PET-MAD-S 1.6 (machine-learned potential) gives HfV2Mo3 (Cmmm) a bulk modulus of 164 GPa.
GFN1-xTB (tight binding) predicts that NaCu2Ag3Cl6 (C2) has a bulk modulus of 37 GPa.
SevenNet-l3i5 (machine-learned potential) gives Ca2Ni3Sn (R-3m) a bulk modulus of 81 GPa.
MACE-MPA-0 (machine-learned potential) gives V3Mo (Cmcm) a bulk modulus of 212 GPa.
SevenNet-l3i5 (machine-learned potential) predicts that CaAuF5 (P-1) has a bulk modulus of 18 GPa.
PBEsol gives BaCaMg2Au4Sn2 (C222) a bulk modulus of 67 GPa.
HSE06 gives BaAsF (Cmcm) a bulk modulus of 46 GPa.
PBEsol predicts that Rh4Ni (I4/m) has a bulk modulus of 282 GPa.
PET-OMat-S (machine-learned potential) gives CuNiP (P4/nmm) a bulk modulus of 150 GPa.
r2SCAN predicts that otavite (CdCO3) (R-3c) (under 3 GPa) has a bulk modulus of 121 GPa. Experiment gives CdCO3 (R-3c) at ambient pressure a bulk modulus of 97 GPa.
AM05 predicts that Sc2AlIn (Fm-3m) has a bulk modulus of 77 GPa.
PET-MAD-S 1.6 (machine-learned potential) gives YZrCu2Ge2 (P-6m2) a bulk modulus of 114 GPa.
PET-MAD-S 1.6 (machine-learned potential) predicts that In2Ga3Al2As7 (R3m) has a bulk modulus of 62 GPa.
HSE06 predicts that Cs4Au2BiSb (Amm2) has a bulk modulus of 13 GPa.
PBEsol predicts that Ti3MgC (Pm-3m) has a bulk modulus of 141 GPa.
PBEsol predicts that Ga5C3N (P6_3mc) has a bulk modulus of 153 GPa.
PET-MAD-S 1.6 (machine-learned potential) predicts that MgCd4Se5 (R3m) has a bulk modulus of 48 GPa.
PBEsol gives Fr2Li2Hg2Te3Se (C2) a bulk modulus of 22 GPa.
PET-OMat-S (machine-learned potential) gives W6IrAl (Pm-3) a bulk modulus of 270 GPa.
MACE-MPA-0 (machine-learned potential) gives Mg3ZrAg4 (P4/mmm) a bulk modulus of 64 GPa.
HSE06 gives YNi2GeAs (I4mm) a bulk modulus of 131 GPa.
PBEsol predicts that Cs2KRbTe2 (P-4m2) has a bulk modulus of 12 GPa.
PET-MAD-S 1.6 (machine-learned potential) gives Ge2Sn3 (R3m) a bulk modulus of 47 GPa.
EAM (force field) gives TaW2Ti (Pm) a bulk modulus of 202 GPa.